Ca,W-codoped polar orthorhombic ZrO$_2$ (Pca2₁) with 3.12% Ca and 3.12% W on the cation sites, stress-free, single Zr$_{30}$CaWO$_{64}$ special quasirandom structure, collective polarization reversal through the nonpolar tetragonal intermediate / r2SCAN+rVV10 / volume per cation site at the transition state 34.14 Å³ / computed energy band gap (at the transition state) 3.1 eV